crystal & space group & system & functional & remark & result \\
\hline
clean TiN(100) & - & (2,4-dimethylpentadienyl)(ethylcyclopentadienyl)ruthenium adsorbed on a full inhibitor layer of 3-hexyne (bound by hexyne → C6H9* + ½ H2; 2.8 per nm²), less one molecule per cell,, A = 1.78 nm² per cell & transition-state theory on optB88-vdW//r²SCAN+rVV10 & not checked against measurements; its electronic state is in doubt; with estimated vibrations & Arrhenius desorption activation energy of the intact molecule at 250 °C 1.07 eV; log10 of the rate constant for non-dissociative desorption in s⁻¹ at 150 °C 6.1; log10 of the rate constant for non-dissociative desorption in s⁻¹ at 250 °C 8.6; log10 of the rate constant for non-dissociative desorption in s⁻¹ at 350 °C 10.2 \\
bare (001)-oriented monoclinic WO$_3$ surface & - & ordered monolayer of the thiol C11H24OS (R-SH → RS* + H*, R = 11-hydroxyundecyl, H* on a surface anion), packing density 1.84 molecules/nm², 1 per supercell & r²SCAN+rVV10 on rev-vdW-DF2 geometries & not checked against measurements; protons moved, so the layer isn't quite the equation's product & per-molecule reaction energy ΔE$_r$ (from the uncoated surface and gaseous reactant, ΔE$_r$ < 0 favorable) -1.80 eV \\
cubic boron arsenide & No. 216 & Li interstitial defect, ground-state configuration along the migration path & DFT (r2SCAN) & not checked against measurements & relaxation volume of the defect with charge +1, electron chemical potential at the VBM 7.6 Å^3; relaxation volume in charge state +1 with the Fermi level at the conduction band minimum 6.5 Å^3 \\
Si-terminated fluorite NiSi2(111) / 4 atomic planes of hcp Ru(0001) / Si-terminated fluorite NiSi2(111) junction & - & stacking sequence from the bottom, 7:13:7 surface-cell match, coherency strain at most 2.2%, relative azimuthal rotation of close-packed rows between neighbours 5° then 5°, untwinned leads of identical orientation & DFT (r2SCAN) & this method missed its lab check; an idealized interface & work of adhesion W$_{ad}$ between the Ru layer and the top NiSi$_2$ layer 3.57 J m-2 \\
Mo(110)-(2×1) with 0.5 ML of O in threefold hollow sites & - & N atom (in C2H6N; bonded to 2 C, and to 2 Mo of the surface) of the adsorbed product of the step SiMe3(NMe2) → SiMe3* + NMe2*, adsorption density 0.89 nm⁻² & r²SCAN+rVV10 & the product may have lower forms & shortest N–C bond 1.46 Å; longest N–C bond length 1.47 Å; shortest N–Mo_surf bond distance 2.16 Å; d$_{max}$(N–Mo) to the surface 2.21 Å; z coordinate relative to the highest non-hydrogen atom of the slab without adsorbate 0.7 Å \\
the reaction SiBrCl* → SiBr* + Cl* on Si-terminated C54-TiSi2(111) & - & - & r²SCAN+rVV10//rev-vdW-DF2 & not checked against measurements & Δ$_r$E for separately adsorbed species 0.15 eV \\
β-Ga$_2$O$_3$ (010) surface without adsorbates & - & surface O atom (bonded to H and 2 Ga; 0.2 Å below the adsorbate-free surface's top heavy atom) beside reacted acetylacetone (enol) (split into C5H7O2 (on Ga) and H (on O)), adsorption density 0.73 nm⁻² & r²SCAN on r²SCAN+rVV10 geometries & the surface is metastable, as it has a lower form; other products may be lower & Q$_{Bader}$ of O (ground state) -1.27 e; Bader charge of O with the core hole (hole charge included) -0.84 e \\
P42/nmc-phase ZrO$_2$ (tetragonal) & - & -2% biaxial strain relative to the polar phase's (111) plane, lowest-energy orientation for this phase & DFT-PBEsol & the same calculation in r2SCAN+rVV10 missed its lab check & mean static relative permittivity at constant strain 50.7; static permittivity normal to the film at fixed strain, with its fourfold axis at about 55° to the film's normal 71.1; smallest principal component of the clamped static dielectric tensor 19.3; intermediate principal value of the clamped static dielectric tensor 42.0; highest principal static relative permittivity at constant strain 90.8 \\
cubic dysprosium(III) oxide & - & As interstitial defect & G0W0 from r²SCAN + r²SCAN relaxation energies & a lower state may be missing; the host's gap may be too narrow; a doubtful quasiparticle; not converged with the cell's size; not checked against measurements; 4f levels left out & E(1+/1-) - E$_{VBM}$ 3.73 eV \\
low-density amorphous InGaZnO$_4$ (5.53 g/cm³) & - & O atom (neighbours Ga at 1.84 Å (which has 4 O), Ga at 1.86 Å (4 O), Zn at 2.22 Å (5 O)), melt-quench model no. 1, without defects, 1 eV smearing, energy calibration from the experimental ZnO peak position & LAK with a full core hole on r²SCAN geometries & not checked against measurements; a learned potential made the glass & σ$_{peak}$ (O K-edge absorption, 1st of 3 peaks) 1.23 Mb; absolute height of the 2nd of 3 peaks in the oxygen K-edge absorption spectrum 0.58 Mb; O K-edge XAS peak height (absolute cross section, 3rd of 3 peaks) 0.36 Mb \\
substitutional Ti at the Mo site 5.0 Å below the Si-terminated (112) surface of tetragonal MoSi$_2$ & - & - & rev-vdW-DF2 & this method missed its lab check on pure metals & Ti_Mo defect formation energy with chemical potentials from solid Ti and solid Mo 0.35 eV \\
carbon & No. 194 & graphite-type structure, uniaxial tension along [2-1-10], all other stress components relaxed & r²SCAN+rVV10 & - & interatomic distance for the most elongated C–C neighbor pair under 22.5% tensile strain 1.661 Å; interatomic distance for the most elongated C–C neighbor pair under 25% tensile strain 1.692 Å; interatomic distance for the most elongated C–C neighbor pair under 27.5% tensile strain 1.723 Å; interatomic distance for the most elongated C–C neighbor pair under 30% tensile strain 1.751 Å; interatomic distance for the most elongated C–C neighbor pair under 32.5% tensile strain 1.781 Å; interatomic distance for the most elongated C–C neighbor pair under 35% tensile strain 1.809 Å \\
Pca2₁ HfO$_2$ with 3.12% Mn on cation sites, compensated by vacancies on 1.56% of O sites & - & zero stress, single Hf$_{31}$MnO$_{63}$ SQS cell, homogeneous polarization switching with polar and spacer layers interchanged & r²SCAN+rVV10 & this method missed its lab check; another path to the same state is lower; real films switch at far lower fields & E$_c$,int from the path's maximum slope, forward direction 18.1 MV/cm; intrinsic E$_c$ from the steepest slope of the path (backward) 16.2 MV/cm \\
gaseous FeO2⁻ & - & sextet, anion of: iron dioxide & ωB97X-D3(BJ) & a ground state's spin is unsure & harmonic wavenumber of normal mode 1 of 3 in order of increasing frequency 139 cm⁻¹; harmonic wavenumber of normal mode 2 of 3 in order of increasing frequency 805 cm⁻¹; harmonic wavenumber of normal mode 3 of 3 in order of increasing frequency 881 cm⁻¹ \\
the gas-phase ion-pair formation e⁻ + TeO3 → TeO2⁺ + O⁻ + e⁻ & - & - & PBE0-D3(BJ)//ωB97X-D3(BJ) & not checked against measurements & thermochemical reaction threshold ΔE(0 K) 11.05 eV \\
AlMe3 adsorbed on bare Ru(10-10) & - & coverage 1.09 per nm², intact & r²SCAN+rVV10 & partly dissociated, with a bond stretched by over 18%; at best metastable, as a reacted form is lower in r2SCAN+rVV10 & net Bader charge of the adsorbate 0.53 e; adsorption-induced work function change -0.55 eV \\
amorphous HfO$_2$ film surface with an areal OH density of 6.7/nm² & - & reaction O-H* + Hf(NMe2)4 → O-Hf(NMe2)3* + HNMe2 (Hf(NMe2)4 = tetrakis(dimethylamido)hafnium) at a full inhibitor layer of methanesulfonic acid (bound by MeSO3H + OH* → CH3SO3* + H2O; 4.2 per nm²), less one molecule per cell,, A = 1.19 nm² per cell & ωB97M-V//r²SCAN+rVV10 & not checked against measurements; an unconfirmed saddle; one patch of a glass that a learned potential made; the reference layer relaxed to a lower form & transition-state level, with the zero of energy at the separated reactants -0.83 eV; ΔE‡ (from the adsorbed state) 0.17 eV; ΔE$_{TS}$ = E$_{TS}$(with inhibitor) − E$_{TS}$(without inhibitor), best site on each surface 1.29 eV \\
N solute at the Ru(0001)∥bcc-Ta(110) CSL interface & - & one solute per 0.76 nm² of interface, lattice-matched at 6:5 surface cells with a 19.5° twist, mismatch strain of 0.2% and -1.8% taken up by Ta & DFT (r2SCAN) & not checked against measurements; an idealized interface, with no sites tried inside the Ta; the conductor would break within itself first & free-surface segregation energy from an interstitial site in bulk Ru (negative if bound) (solute on the Ta fracture surface) -5.07 eV \\
gaseous Pd(OH)2 & - & name: dihydroxopalladium & ωB97M-V//ωB97X-D3(BJ) & spin-contaminated & O 2p character of the vertically ionized orbital 76 %; Pd 4d character of the vertically ionized orbital 22 %; rms radius of the hole orbital for vertical ionization 1.3 Å \\
aqueous cleavage of the Si-O bond of SiF2-O in the ring SiF2O(SiH2O)4 (a cluster model of SiO2) by water (helped by H3PO4) & - & microsolvated by 3 extra waters, 1 mol/L etchant, associative route & ωB97M-V/C-PCM//B3LYP-D4 & this method missed its lab check; the change with temperature is unreliable & decadic logarithm of the Eyring–Polanyi rate per bond in s⁻¹ at 80 °C with etchant at 1 mol dm⁻³ 0.5; decadic logarithm of the Eyring–Polanyi rate per bond in s⁻¹ at 160 °C with etchant at 1 mol dm⁻³ 0.6 \\
H/Si(100)-(2×1) at one H per dimer atom & - & reaction RuCpEt(CO)2 → Ru(C5H5)(CO)2* + Et* (opening one of the surface's Si-Si bonds; RuCpEt(CO)2 = dicarbonyl(cyclopentadienyl)(ethyl)ruthenium), A = 1.18 nm² per cell & rev-vdW-DF2//r²SCAN+rVV10 & r2SCAN+rVV10 missed its lab check on barriers & ΔE‡ (from the adsorbed state) 2.04 eV; transition-state level, with the zero of energy at the separated reactants 1.56 eV \\
porous organosilicate glass (SiCOH) with two methyl groups to three Si (modelled as Si27C18O45H54) & - & reaction Si-O + H2O → Si-OH + H-O of one molecule with one Si-O bond, at one 1.61 Å bond picked for a low transition state, with the attacked Si bonded to 4 O, and the leaving O to 2 Si at an angle of 148° to the bond, with the molecule beside it, before it reacts & r²SCAN+rVV10 & the glass is a bond-switching model & Bader charge on the attacked Si atom 3.27 e; q$_{Bader}$(leaving O) -1.64 e; net atomic charge of the molecule's O from Bader analysis -1.25 e; net atomic charge of the transferred H from Bader analysis 0.62 e \\
2H-molybdenum(IV) sulfide & No. 194 & Mo-site Mg & hybrid DFT (HSE06) & the carriers may be the host's own & E(1-/2-) - E$_{VBM}$ 0.89 eV; E$_{CBM}$ - E(1-/2-) 0.56 eV \\
NH$_2$/NH$_3$-terminated AlN(0001) (75%/25% of top-layer Al sites) after N-H* + MoF$_6$ → N-MoF$_5$* + HF & - & H2 adsorbed, surface cell area 1.00 nm², p = 10 Pa & transition-state theory on r²SCAN+rVV10 & not checked against measurements; the polar slab has an unscreened field; the precursor's own reaction is doubtful; the reference surface relaxed to a lower form & common logarithm of the fraction of sites occupied by the intact molecule at equilibrium at 250 °C, disregarding reactions -7.9 \\
the Ta-terminated rock-salt TaN(111) / CsCl-type NiAl(110) junction & - & listed from the bottom up, matched at 11:8 surface cells, strained by up to 1.8%, each crystal's close-packed rows turned from the last one's by 8° & PBEsol + Landauer transport & the same calculation in r2SCAN missed its lab check on sharp joins of pure metals; an idealized interface & RA 1.54 fΩ m²; mean electron reflection coefficient for incidence from the bottom TaN layer 74.2 %; mean R for electrons entering the interface from the upper NiAl 58.3 %; Landauer conductance per unit cross-sectional area 0.4315 ×10¹⁵ S/m² \\
monoclinic (P21/c) Hf0.5Zr0.5O2 with Al on 12.5% of the cation sites, Ce on 6.25% of the cation sites and compensating vacancies on 3.12% of the O sites & - & stress-free, one quasi-random Hf13Zr13Al4Ce2O62 cell & DFT-PBEsol & not checked against measurements & direction-averaged optical permittivity 5.09 \\
formation of surface-bound AlI$_2$ and acac fragments from Al(acac)I2 adsorbed on the Al/Co-terminated (110) facet of CoAl & - & acac: acetylacetonate & harmonic transition-state theory on RPBE//rev-vdW-DF2 & a bond is so stretched that an adsorbate may be little more than its pieces; the program warned about an electronic state; the barrier may be far too high, as the path may not begin at the reactant's lowest pose & log₁₀(k_−1/s⁻¹), reverse step, per site with θ = 1 for each reacting adsorbate, T = 300 °C 6.1 \\
L12 Rh$_3$V & - & - & r²SCAN + Boltzmann transport & this method missed its lab check & resistivity due to electron-phonon scattering at 295 K 10.3 uOhm cm; resistivity due to electron-phonon scattering at 373 K 13.4 uOhm cm; resistivity due to electron-phonon scattering at 673 K 25.0 uOhm cm \\
Sn$_2$PdCa & No. 63 & r2SCAN-optimized geometry with lattice parameters a < c < b & LAK & - & G/A (ballistic) across (001) 0.419 ×10¹⁵ S/m²; G/A (ballistic) across (100) 0.350 ×10¹⁵ S/m²; G/A (ballistic) across (010) 0.365 ×10¹⁵ S/m²; G/A (ballistic) across (110) 0.367 ×10¹⁵ S/m²; G/A (ballistic) across (101) 0.403 ×10¹⁵ S/m²; G/A (ballistic) across (011) 0.443 ×10¹⁵ S/m² \\
intermediate in the gas-phase addition of BH$_3$ to MoO$_2$Cl$_2$ to form MoH(O)(BH$_2$O)Cl$_2$ & - & singlet state, old and new bonds both present & PBE0-D3(BJ)//ωB97X-D3(BJ) & not checked against measurements & H − H(separated reactants) at 298 K -92.5 kJ mol⁻¹ \\
β-nickel monoaluminide & - & monocrystalline with (110) top facet, current flow in the plane of that facet and normal to [001], zero surface specularity & r²SCAN + a Boltzmann size-effect model & not checked against measurements; its bulk resistivity comes from a calculation that missed its lab check & ρ$_{film}$ (5 nm, 295 K) 12.6 uOhm cm; ρ$_{film}$ (10 nm, 295 K) 9.04 uOhm cm; ρ$_{film}$ (20 nm, 295 K) 7.14 uOhm cm \\
PH$_3$ surface species on a RuAl(100) slab with aluminum termination & - & - & rev-vdW-DF2 & this method missed its lab check on binding energies & Gibbs adsorption energy within the harmonic approximation at 200 °C and 10 Pa 0.47 eV; Gibbs adsorption energy within the harmonic approximation at 300 °C and 10 Pa 0.73 eV; Gibbs adsorption energy within the harmonic approximation at 400 °C and 10 Pa 0.98 eV \\